We ran LAK on r²SCAN geometries on a Ga atom (bonded to 4 O; 3.75 Å from the defect) at an O vacancy with one H 3.2 Å away (charge -1; as H on metal; the missing O was bonded to 3 Ga; the metals nearest to the vacant site are Ga at 1.6 Å, In at 1.8 Å, Ga at 2.1 Å, Ga at 3.1 Å and Ga at 3.4 Å) in a-InGaO (In:Ga = 1:5) (remark: such values missed their lab check; a learned potential made the glass; metals trap two of the electrons, and in HSE06 such forms are almost never as stable as charge +1; the sign means little, as η is near 1) and found that its ⁷¹Ga quadrupolar coupling constant C_Q is 17.6 MHz. When a Ga atom (bonded to 4 O at 1.81 to 1.94 Å) in a-GaZnO (Ga:Zn = 2:1) (defect-free, quenched sample 3) is calculated with r2SCAN meta-GGA (remark: such values missed their lab check; a learned potential made the glass), the ⁷¹Ga quadrupolar coupling constant C_Q is 15.9 MHz and the quadrupolar asymmetry is 0.56. We ran HSE06 on r²SCAN geometries on a Ga atom (bonded to 4 O; 3.66 Å from the defect) at an O vacancy holding two H (charge 0; as two H on metals; the missing O was bonded to 2 Ga and 2 Zn; nearest metals Zn at 1.9 Å, Ga at 2.0 Å, Ga at 2.1 Å, Zn at 2.4 Å and Zn at 3.4 Å) in amorphous multicomponent oxide with In, Ga and Zn cations in a mole ratio of 1:3:2 (remark: such values missed their lab check; a learned potential made the glass) and found that its ⁷¹Ga quadrupolar coupling constant C_Q is -17.7 MHz. When a Ga atom (bonded to 4 O; 3.96 Å from the defect) at an O vacancy (charge 0; the missing O was bonded to 3 In and 1 Ga; nearest metals Ga at 1.6 Å, In at 1.8 Å, In at 2.6 Å, In at 2.7 Å and Ga at 3.2 Å) in amorphous multicomponent oxide with In, Ga and Zn cations in a mole ratio of 1:4:1 is calculated with r2SCAN meta-GGA (remark: such values missed their lab check; a learned potential made the glass), the ⁷¹Ga quadrupolar coupling constant C_Q is 26.6 MHz and the quadrupolar asymmetry is 0.64. We ran r2SCAN meta-GGA on a Ga atom (bonded to 4 O at 1.83 to 1.91 Å) (the lower in coupling of 2 such) in amorphous Ga2O3 (defect-free, quenched sample 5) (remark: such values missed their lab check; a learned potential made the glass) and found that its ⁷¹Ga quadrupolar coupling constant C_Q is -28.0 MHz and its quadrupolar asymmetry is 0.18. We ran HSE06 on r²SCAN geometries on a Ga atom (bonded to 4 O; 2.72 Å from the defect) at interstitial H (charge -1; as H on metal; nearest metals Ga at 1.6 Å, Ga at 2.7 Å, Ga at 2.9 Å, Zn at 3.2 Å and Zn at 3.4 Å) in amorphous In-Ga-Zn oxide (In:Ga:Zn = 1:2:1) (remark: such values missed their lab check; a learned potential made the glass; usually not the lowest form at this charge) and found that its ⁷¹Ga quadrupolar coupling constant C_Q is -16.8 MHz. When a Ga atom (bonded to 5 O and 1 H; to 5 O without the defect; 1.80 Å from the defect) at interstitial H (charge -1; as H on metal; nearest metals Zn at 1.7 Å, Ga at 1.8 Å, Zn at 3.1 Å, Zn at 3.2 Å and Ga at 3.2 Å) in a-GaZnO (Ga:Zn = 1:1) is calculated with LAK on r²SCAN geometries (remark: such values missed their lab check; a learned potential made the glass; usually not the lowest form at this charge), the ⁷¹Ga quadrupolar coupling constant C_Q is -12.2 MHz. When a Ga atom (bonded to 5 O; 3.47 Å from the defect) at interstitial H (charge -1; as a hydroxyl; nearest metals Zn at 2.3 Å, In at 2.4 Å, In at 2.5 Å, In at 3.0 Å and In at 3.2 Å) in amorphous multicomponent oxide with In, Ga and Zn cations in a mole ratio of 3:1:1 is calculated with r2SCAN meta-GGA (remark: such values missed their lab check; a learned potential made the glass; it may ionize in a larger cell; metals trap two of the electrons, and in HSE06 such forms are almost never as stable as charge +1), the ⁷¹Ga quadrupolar coupling constant C_Q is 21.0 MHz and the quadrupolar asymmetry is 0.41. We ran r2SCAN meta-GGA on a Ga atom (with a share of the trapped electrons; neighbours O at 1.89, 1.90 and 1.91 Å; nearest metal In at 2.66 Å; 1.63 Å from the defect) at an O vacancy holding one H (charge -1; as H on metal; the missing O was bonded to 1 In, 1 Ga and 2 Zn; nearest metals In at 1.6 Å, Ga at 1.6 Å, Zn at 2.5 Å, Ga at 2.9 Å and Zn at 2.9 Å) in amorphous multicomponent oxide with In, Ga and Zn cations in a mole ratio of 1:1:2 (remark: such values missed their lab check; a learned potential made the glass; metals trap two of the electrons, and in HSE06 such forms are almost never as stable as charge +1) and found that its ⁷¹Ga quadrupolar coupling constant C_Q is -14.0 MHz and its quadrupolar asymmetry is 0.70. We ran HSE06 on r²SCAN geometries on a Ga atom (neighbours O at 1.89, 1.89, 1.94, 2.04 and 2.04 Å; nearest metal Ga at 3.08 Å; 3.77 Å from the defect) at interstitial H (charge +1; as a hydroxyl; nearest metals In at 2.6 Å, In at 2.8 Å, In at 2.8 Å, Ga at 3.3 Å and In at 3.6 Å) in a-InGaO (In:Ga = 2:1) (remark: such values missed their lab check; a learned potential made the glass) and found that its ⁷¹Ga quadrupolar coupling constant C_Q is 21.0 MHz and its quadrupolar asymmetry is 0.66. When a Ga atom (bonded to 4 O; 3.65 Å from the defect) at an O vacancy holding one H (charge +1; as H on metal; the missing O was bonded to 2 In and 2 Ga; nearest metals Ga at 1.9 Å, In at 2.3 Å, Ga at 2.4 Å, In at 2.5 Å and Ga at 3.4 Å) in a-InGaO (In:Ga = 3:1) is calculated with LAK on r²SCAN geometries (remark: such values missed their lab check; a learned potential made the glass; the structure isn't a minimum in HSE06; includes a lasting rearrangement of the glass), the ⁷¹Ga quadrupolar coupling constant C_Q is 21.9 MHz. When a Ga atom (bonded to 5 O; 2.55 Å from the defect) at an O vacancy holding one H (charge +1; as H on metal; the missing O was bonded to 1 In, 1 Ga and 2 Zn; nearest metals In at 2.0 Å, Zn at 2.1 Å, Zn at 2.3 Å, Ga at 2.5 Å and In at 3.6 Å) in amorphous multicomponent oxide with In, Ga and Zn cations in a mole ratio of 3:2:1 is calculated with LAK on r²SCAN geometries (remark: such values missed their lab check; a learned potential made the glass; includes a lasting rearrangement of the glass), the ⁷¹Ga quadrupolar coupling constant C_Q is -14.8 MHz. We ran r2SCAN meta-GGA on a Ga atom (bonded to 4 O; 3.86 Å from the defect) at an O vacancy holding one H (charge -1; as H on metal; the missing O was bonded to 1 In and 2 Ga; nearest metals In at 1.8 Å, Ga at 1.8 Å, Ga at 2.4 Å, Zn at 2.8 Å and In at 2.9 Å) in amorphous multicomponent oxide with In, Ga and Zn cations in a mole ratio of 2:3:1 (remark: such values missed their lab check; a learned potential made the glass; metals trap two of the electrons, and in HSE06 such forms are almost never as stable as charge +1) and found that its ⁷¹Ga quadrupolar coupling constant C_Q is 13.1 MHz and its quadrupolar asymmetry is 0.40. When a Ga atom (bonded to 4 O at 1.79 to 1.94 Å) in amorphous multicomponent oxide with In, Ga and Zn cations in a mole ratio of 5:1:3 (defect-free, quenched sample 5) is calculated with r2SCAN meta-GGA (remark: such values missed their lab check; a learned potential made the glass; the sign means little, as η is near 1), the ⁷¹Ga quadrupolar coupling constant C_Q is -20.3 MHz and the quadrupolar asymmetry is 0.96. We ran LAK on r²SCAN geometries on a Ga atom (bonded to 4 O; 3.88 Å from the defect) at interstitial H (charge -1; as a hydroxyl; nearest metals Ga at 2.4 Å, Zn at 2.4 Å, Zn at 2.5 Å, Zn at 2.6 Å and Zn at 2.7 Å) in a-GaZnO (Ga:Zn = 1:2) (remark: such values missed their lab check; a learned potential made the glass; metals trap two of the electrons, and in HSE06 such forms are almost never as stable as charge +1) and found that its ⁷¹Ga quadrupolar coupling constant C_Q is -19.6 MHz. When a Ga atom (bonded to 4 O at 1.80 to 1.87 Å) in amorphous In-Ga oxide (In:Ga = 1:1) (defect-free, quenched sample 7) is calculated with r2SCAN meta-GGA (remark: such values missed their lab check; a learned potential made the glass), the ⁷¹Ga quadrupolar coupling constant C_Q is -19.2 MHz and the quadrupolar asymmetry is 0.66. When a Ga atom (bonded to 4 O; 2.31 Å from the defect) at an O vacancy (charge +2; the missing O was bonded to 3 Ga; nearest metals Ga at 1.9 Å, Ga at 2.2 Å, Ga at 2.3 Å, Ga at 3.0 Å and Ga at 3.5 Å) in a-GaZnO (Ga:Zn = 5:1) is calculated with HSE06 on r²SCAN geometries (remark: such values missed their lab check; a learned potential made the glass), the ⁷¹Ga quadrupolar coupling constant C_Q is 10.5 MHz. We ran HSE06 on r²SCAN geometries on a Ga atom (bonded to 4 O; 3.42 Å from the defect) at interstitial H (charge -1; as H on metal; nearest metals In at 1.8 Å, In at 1.9 Å, Ga at 2.6 Å, Ga at 3.0 Å and Ga at 3.1 Å) in amorphous In-Ga oxide (In:Ga = 1:2) (remark: such values missed their lab check; a learned potential made the glass; usually not the lowest form at this charge; includes a lasting rearrangement of the glass) and found that its ⁷¹Ga quadrupolar coupling constant C_Q is 20.6 MHz. We ran r2SCAN meta-GGA on a Ga atom (bonded to 4 O; 3.72 Å from the defect) at an O vacancy (charge +2; the missing O was bonded to 3 In and 1 Zn; nearest metals In at 2.3 Å, In at 2.3 Å, In at 2.4 Å, Zn at 2.8 Å and Zn at 3.3 Å) in amorphous multicomponent oxide with In, Ga and Zn cations in a mole ratio of 2:1:3 (remark: such values missed their lab check; a learned potential made the glass) and found that its ⁷¹Ga quadrupolar coupling constant C_Q is -11.4 MHz and its quadrupolar asymmetry is 0.64. When a Ga atom (bonded to 5 O; 3.87 Å from the defect) at interstitial H (charge -1; as a hydroxyl; nearest metals Zn at 2.4 Å, Zn at 2.4 Å, Ga at 2.8 Å, In at 2.9 Å and Ga at 3.0 Å) in amorphous multicomponent oxide with In, Ga and Zn cations in a mole ratio of 2:1:1 is calculated with LAK on r²SCAN geometries (remark: such values missed their lab check; a learned potential made the glass; it may ionize in a larger cell; metals trap two of the electrons, and in HSE06 such forms are almost never as stable as charge +1), the ⁷¹Ga quadrupolar coupling constant C_Q is 22.4 MHz. We ran r2SCAN meta-GGA on a Ga atom (bonded to 4 O; 2.87 Å from the defect) at interstitial H (charge -1; as a hydroxyl; nearest metals Zn at 2.5 Å, In at 2.6 Å, In at 2.7 Å, In at 2.7 Å and In at 2.7 Å) in non-crystalline InGaZnO4 formed by cooling at 3 kelvin per picosecond (remark: such values missed their lab check; a learned potential made the glass; metals trap two of the electrons, and in HSE06 such forms are almost never as stable as charge +1; includes a lasting rearrangement of the glass) and found that its ⁷¹Ga quadrupolar coupling constant C_Q is -10.0 MHz and its quadrupolar asymmetry is 0.53. We ran LAK on r²SCAN geometries on a Ga atom (bonded to 4 O; to 5 O without the defect; 1.96 Å from the defect) at an O vacancy (charge +2; the missing O was bonded to 2 In, 1 Ga and 1 Zn; nearest metals In at 1.9 Å, Ga at 2.0 Å, In at 2.6 Å, In at 2.9 Å and Zn at 3.2 Å) in amorphous multicomponent oxide with In, Ga and Zn cations in a mole ratio of 3:1:2 (remark: such values missed their lab check; a learned potential made the glass; includes a lasting rearrangement of the glass) and found that its ⁷¹Ga quadrupolar coupling constant C_Q is 19.9 MHz. When a Ga atom (bonded to 4 O; 3.63 Å from the defect) at interstitial H (charge +1; as a hydroxyl; nearest metals Zn at 2.4 Å, In at 2.5 Å, Zn at 2.5 Å, In at 2.6 Å and Zn at 2.7 Å) in amorphous multicomponent oxide with In, Ga and Zn cations in a mole ratio of 1:1:4 is calculated with HSE06 on r²SCAN geometries (remark: such values missed their lab check; a learned potential made the glass; includes a lasting rearrangement of the glass), the ⁷¹Ga quadrupolar coupling constant C_Q is -16.9 MHz. When a Ga atom (bonded to 4 O; 3.13 Å from the defect) at an O vacancy (charge +2; the missing O was bonded to 2 In and 1 Ga; nearest metals In at 2.0 Å, Ga at 2.1 Å, In at 2.7 Å, Zn at 3.1 Å and Ga at 3.1 Å) in amorphous In-Ga-Zn oxide (In:Ga:Zn = 4:1:1) is calculated with LAK on r²SCAN geometries (remark: such values missed their lab check; a learned potential made the glass), the ⁷¹Ga quadrupolar coupling constant C_Q is 12.2 MHz. When a Ga atom (bonded to 5 O; to 4 O without the defect; 3.72 Å from the defect) at an O vacancy holding two H (charge 0; as two H on metals; the missing O was bonded to 1 Ga and 3 Zn; nearest metals Zn at 1.6 Å, Ga at 2.0 Å, Zn at 2.2 Å, Zn at 2.3 Å and Ga at 3.3 Å) in amorphous Ga-Zn oxide (Ga:Zn = 1:5) is calculated with HSE06 on r²SCAN geometries (remark: such values missed their lab check; a learned potential made the glass), the ⁷¹Ga quadrupolar coupling constant C_Q is 8.5 MHz.